We ran r2SCAN meta-GGA on LaRh2SbAs (P4/nmm, no. 129) and found that its E_f is -1.05 eV per atom. When Hg2Zn3S4Se (Cm, no. 8) is calculated with r2SCAN meta-GGA, the E_f is -0.66 eV per atom. We ran DFT-LDA on Zr6In2N (Fm-3m, no. 225) (remark: doubtful: it includes the strain energy of another functional's geometry) and found that its E_f is -0.70 eV per atom. When ReO3-type calcium hexafluorozirconate is calculated with HSE06 hybrid DFT, the E_f is -4.03 eV per atom. We ran r2SCAN+SOC on TiNb4Ge3 (I4/mcm) (remark: doubtful: it includes the strain energy of another functional's geometry) and found that its E_f is -0.59 eV per atom. We ran DFT (PBEsol) on Zr3Ir2RhIn3 (P-62m) and found that its E_f is -0.67 eV per atom. We ran DFT-LDA on Ga3N2P (Imm2, no. 44) (remark: doubtful: it includes the strain energy of another functional's geometry) and found that its E_f is -0.51 eV per atom. We ran optB88-vdW on ZrIr2Ni (P4/mmm, no. 123) (remark: doubtful: it includes the strain energy of another functional's geometry) and found that its E_f is -0.67 eV per atom. When Hf4PtS10 (C2/m) is calculated with PET-OMAD-S (machine-learned potential) (remark: doubtful: it includes the strain energy of another functional's geometry), the E_f is -1.34 eV per atom. When La2ZnSi (P2_1/m, no. 11) is calculated with MACE-MPA-0 (machine-learned potential), the E_f is -0.52 eV per atom. When GeBiSbTe4 (Cm, no. 8) is calculated with PET-MAD-S 1.6 (machine-learned potential) (remark: doubtful: it includes the strain energy of another functional's geometry), the E_f is -0.15 eV per atom. We ran DFT (PBEsol) on CaZn2Al2 (P4/nmm) and found that its E_f is -0.26 eV per atom. We ran r2SCAN meta-GGA on Ni3Ag6In2 (C2/m) (remark: doubtful: it includes the strain energy of another functional's geometry) and found that its E_f is 0.11 eV per atom. When SrIrO3 (P6_3mc, no. 186) is calculated with rVV10, the E_f is -1.75 eV per atom. When CoCuAl2 (Cmme, no. 67) is calculated with MS-B86bl, the E_f is -0.41 eV per atom. We ran r2SCAN meta-GGA on TiVMo2N4 (P3m1, no. 156) and found that its E_f is -0.97 eV per atom. We ran DFT (PBEsol) on Ca3PdIn3Ge2 (P-62m, no. 189) and found that its E_f is -0.66 eV per atom. When Ba5Cd6 (P-6m2, no. 187) is calculated with r2SCAN-L (remark: doubtful: it includes the strain energy of another functional's geometry), the E_f is -0.30 eV per atom. We ran r2SCAN+D3(BJ) on a sheet of Mo3S2Se4 (Cm) (1 layer) and found that its E_f is -0.77 eV per atom. We ran r2SCAN meta-GGA on Pt5Ge (C2/m) and found that its E_f is -0.20 eV per atom. We ran r2SCAN meta-GGA on Sr4Ti2MoRuO12 (I4/mmm, no. 139) and found that its E_f is -2.94 eV per atom. We ran HSE06 hybrid DFT on HfZrCN (I-4m2, no. 119) (remark: doubtful: it includes the strain energy of another functional's geometry) and found that its E_f is -1.49 eV per atom. When strontium orthogermanate (Fddd, no. 70) is calculated with HSE06 hybrid DFT, the E_f is -2.57 eV per atom. We ran HSE06 hybrid DFT on Cd3Hg2S3Se2 (C2, no. 5) and found that its E_f is -0.57 eV per atom.